Simulation summary

compound	space group	case	method	result
HgTe	P3221	+2.4% shear strain between [11-20] and [0001]	r2SCAN	strain energy per atom 0.885 meV atom⁻¹; shear stress 0.357 GPa
ClCsHRb	R3m, no. 160	+1.6% biaxial strain in (0001), no Poisson relaxation	PBEsol	strain energy per atom 1.393 meV atom⁻¹; mean biaxial stress (tension positive) 0.405 GPa
Cl6CsSnY	P312, no. 149	-2.25% biaxial strain in (0001), no Poisson relaxation	mBEEF	strain energy per atom 6.629 meV atom⁻¹; mean biaxial stress (tension positive) -1.131 GPa
MgO2Zn	P3m1, no. 156	under biaxial strain of +2% in the (0001) plane	r2SCAN	strain energy per atom 5.613 meV atom⁻¹; mean biaxial stress (tension positive) 3.656 GPa
AlN	Fm-3m, no. 225	under biaxial strain of +1% in the (001) plane	PBEsol	strain energy per atom 2.422 meV atom⁻¹; mean biaxial stress (tension positive) 4.650 GPa
AlInN2	R3m, no. 160	under biaxial strain of -0.8% in the (10-10) plane	r2SCAN	strain energy per atom 1.881 meV atom⁻¹; mean biaxial stress (tension positive) -2.699 GPa
alpha-Li2O	-	+0.8% uniaxial strain parallel to [110]	PBEsol	strain energy per atom 0.221 meV atom⁻¹; uniaxial stress (tension positive) 1.223 GPa
Ba2O8Sn3	C2/m, no. 12	under biaxial strain of -0.75% in the (001) plane	r2SCAN+D3(BJ)-ATM	strain energy per atom 0.764 meV atom⁻¹; mean biaxial stress (tension positive) -1.020 GPa
GeSi3	I-42d, no. 122	+1.5% uniaxial strain parallel to [100]	Tersoff (force field)	strain energy per atom 1.441 meV atom⁻¹; uniaxial stress (tension positive) 1.500 GPa
rhombohedral MoS2	-	uniaxial ε_[1-100] = +2%, ε_⊥ = 0	LDA+SOC	strain energy per atom 4.948 meV atom⁻¹; uniaxial stress (tension positive) 4.596 GPa
Mg2S3SeZn2	Pm, no. 6	uniaxial ε_[010] = +1.6%, ε_⊥ = 0	r2SCAN-L	strain energy per atom 1.527 meV atom⁻¹; uniaxial stress (tension positive) 1.556 GPa
CaIrO3-type MgO3Si	-	+1% uniaxial strain parallel to [010]	SCAN+rVV10	strain energy per atom 0.928 meV atom⁻¹; uniaxial stress (tension positive) 4.186 GPa
GeSi5Sn2	P-42m, no. 111	uniaxial ε_[110] = +4.5%, ε_⊥ = 0	r2SCAN	strain energy per atom 20.67 meV atom⁻¹; uniaxial stress (tension positive) 5.957 GPa
Al4GeO8	C2/m, no. 12	uniaxial ε_[100] = +2%, ε_⊥ = 0	MACE-MPA-0 (machine-learned potential)	strain energy per atom 2.608 meV atom⁻¹; uniaxial stress (tension positive) 4.103 GPa
marcasite-type FeSe2	Pnnm	+2% biaxial strain in the (010) plane	r2SCAN	strain energy per atom 12.09 meV atom⁻¹; mean biaxial stress (tension positive) 5.746 GPa
CdGaSbTe	R3m, no. 160	under biaxial strain of +2.25% in the (0001) plane	r2SCAN	strain energy per atom 8.703 meV atom⁻¹; mean biaxial stress (tension positive) 1.829 GPa